cinnabar (HgS), -1.5% biaxial strain in the (10-10) plane
functional: PBEsol+D3(BJ)
remark: doubtful: the gap is so narrow that the bands may be inverted
CBM effective mass: 0.33 m0
expt.: unstrained HgS (β, F-43m): electron mass 0.028 m_e